Simulation summary

Q: What does r2SCAN+rVV10 with HSE06 band edges give for a triclinic Ca2V2O7(101)/ferroelectric orthorhombic HfO2(100) stack?
A: The valence band offset Ev(film) − Ev(substrate) is 0.610 eV and the conduction band offset Ec(film) − Ec(substrate) is -0.921 eV.

Task: estimate the r2SCAN+rVV10 with HSE06 band edges result for a cubic BaTe(100)/monoclinic Bi2O3(10-1) stack.
Answer: valence band offset Ev(film) − Ev(substrate) 1.28 eV and conduction band offset Ec(film) − Ec(substrate) 0.262 eV